Within B3LYP-D4/C-PCM, the first intermediate in the aqueous cleavage of the Si-N bond of Si(NHSiH3)F2-NHSiH3 (a cluster model of silicon nitride) by H3PO4 (3 further explicit waters, etchant at 1 mol/L, associative path; at this point: adduct) is found to have a Si-N bond distance (bond to the leaving group) of 1.717 Å, an interatomic distance between Si and O in the new bond of 1.719 Å and an angle between the newly bound group and the leaving group at the reaction center of 117 degrees.

A Zn atom (with a share of the trapped electrons; neighbours O at 1.94, 2.00 and 2.20 Å; nearest metal In at 2.67 Å; 1.86 Å from the defect) at an O vacancy (charge 0; the missing O was bonded to 2 In, 1 Ga and 1 Zn; nearest metals In at 1.8 Å, Zn at 1.9 Å, Ga at 2.2 Å, In at 2.7 Å and Zn at 3.2 Å) in amorphous InGaZnO4 was studied in r²SCAN (remark: not checked against measurements; a learned potential made the glass; with the core hole its sign may differ), where its initial-state chemical shift of the Zn 1s binding energy from its mean in the defect-free film equals 0.76 eV and its initial-state contribution to the Zn 1s binding energy shift, referenced to the same atom with no defect present equals 0.66 eV.

Within r2SCAN-D4/SMD//B3LYP-D4, the aqueous cleavage of the Si-O bond of Si(OH)3-OAs(OH)2 (a cluster model of arsenic-doped oxide) by water (in neat water with 3 additional explicit waters, associative route) (remark: this method missed its lab check) is found to have a Gibbs free energy barrier at 25 °C (largest rise from the reactants or any preceding minimum) of 68.2 kJ/mol and a decadic logarithm of the Eyring–Polanyi rate per bond in s⁻¹ at 25 °C in neat water of 0.8.

substitutional Ge at the Al site 4.9 Å below the Al/Sc-terminated Al₃Sc(111) surface was studied in RPBE on rescaled rev-vdW-DF2 geometries (remark: the same calculation in rev-vdW-DF2 missed its lab check on pure metals), where its substitution energy E_sub (Ge on the Al site, elemental solid reference states) equals 0.07 eV.

The reaction O-[C3H9Si]* + MoO2Cl2 → O-MoOCl2(O[C3H9Si])* at a full inhibitor layer of (dimethylamino)trimethylsilane (bound by SiMe3(NMe2) + H* → SiC3H9* + C2H7N; 2.7 per nm²) on a-WO₃ surface (4.1 OH nm⁻²) representing the native oxide of tungsten (1.46 nm² supercell, gas pressure 10 Pa) was studied in transition-state theory on HSE06-D3(BJ)//r2SCAN+rVV10 (remark: not checked against measurements; one patch of a glass that a learned potential made; with estimated vibrations), where its log10(k/s⁻¹) from the adsorbed state at 400 °C equals -3.0.

Within transition-state theory on r2SCAN+rVV10, the reaction Ru(tmm)(CO)3 → Ru(tmm)(CO)3* (between the inhibitors; Ru(tmm)(CO)3 = tricarbonyl(trimethylenemethane)ruthenium) at a full inhibitor layer of acetylacetone (enol) (bound by Hacac → C5H7O2* + ½ H2; 2.5 per nm²), less one molecule per cell, on bare Ru(0001) slab (1.57 nm² supercell, gas pressure 10 Pa) (remark: not checked against measurements; from a constrained structure, not a true saddle; the top may be a constrained point on the way into the layer; with estimated vibrations) is found to have a log10 of the site-normalized net reaction rate in s⁻¹ at 150 °C, with competing channels neglected of 4.2, a log10 of the site-normalized net reaction rate in s⁻¹ at 250 °C, with competing channels neglected of 4.2 and a log10 of the site-normalized net reaction rate in s⁻¹ at 350 °C, with competing channels neglected of 4.0.

Within transition-state theory on rev-vdW-DF2//r2SCAN+rVV10, the reaction Mo(PhEt)2 → C16H19Mo* + H* (by C-H scission; Mo(PhEt)2 = bis(ethylbenzene)molybdenum) at a full inhibitor layer of acetic acid (bound by AcOH → C2H3O* + O* + ½ H2; 3.9 per nm²) on bare Mo(110) slab (1.54 nm² supercell, gas pressure 10 Pa) (remark: not checked against measurements; its electronic state is in doubt; with estimated vibrations) is found to have an Arrhenius activation energy of the reaction from the adsorbed state at 250 °C of 2.49 eV and a log10(k/s⁻¹) from the adsorbed state at 250 °C of -11.5.

B in an interstitial site at the coherent twin boundary with (111) twin plane in Rh (Fm3̄m, no. 225) was studied in PBEsol on r2SCAN geometries (remark: not checked against measurements), where its ΔE_seg, most favourable site in the fault, negative values favouring segregation equals 0.219 eV and its minimum segregation energy among sites near the fault, negative if attractive equals 0.027 eV.

Within HSE06 on r2SCAN+rVV10 geometries, a van der Waals heterostructure of monolayer MoS₂ on polar monolayer Al₂Se₃ (α-In₂Se₃ structure) (MoS₂ (2×2) rotated 30° on the six-coordinate face of the polar monolayer (√3×√3), the latter strained to match and polarized away from the interface) (remark: not checked against measurements) is found to have a valence band offset (MoS₂ VBM minus polar-layer VBM) of 0.574 eV, a MoS₂ VBM vs. vacuum below the polar layer of -4.307 eV, a conduction-band offset (CBO) of MoS₂ with respect to the polar layer of 0.529 eV and a MoS₂ CB edge vs. vacuum below the polar layer of -2.147 eV.

The etch step (*O)3SiF + CF4(g) → (*O)2SiF2 + *OCF3 (CF4 breaking the Si-O back bond) on α-cristobalite SiO2(101) with 4.9 F per nm² (1.63 nm² cell) was studied in HSE06-D3(BJ)//r2SCAN+rVV10 with a ωB97M-V cluster correction (remark: not checked against measurements), where its adsorption energy ΔE_ads of the unreacted species (more negative = more strongly bound) equals -0.16 eV and its E_rxn (product minus isolated reactants) equals 0.56 eV.

a C dangling bond (backed by three Si, a C adatom over a second-layer C) with N in place of the C near the interface of SiO2 on the polar faces of 4H-SiC (0.4 Å into the a-SiO₂ from interface 1, (0001) Si face of 4H-SiC in contact with SiO₂) was studied in HSE (remark: one site in one model; shallow levels aren't counted; includes a wider rearrangement of the stack), where its equilibrium defect charge at EF − EV = 0, referenced to the 4H-SiC valence band equals 2 e and its lowest-formation-energy charge state at the 4H-SiC conduction band minimum equals -1 e.

solid Al(C7H9N)Cl3 (C7H9N has SMILES Cc1cncc(C)c1) (molecular crystal, P1̄ symmetry, primitive-cell Z = 2, hypothetical structure with the Ga analogue as template) was studied in rev-vdW-DF2 (remark: this method missed its lab check on differences between like compounds; this functional's sublimation energies depend on the pseudopotentials), where its vibrationless sublimation energy Δ_subE at 0 K equals 124.6 kJ/mol, its Δ_subH at 298 K equals 118.0 kJ/mol, its crystal dissociation energy into unrelaxed monomers equals 131.9 kJ/mol and its ΔE_intra (crystal conformation → relaxed gas-phase conformation) equals -7.3 kJ/mol.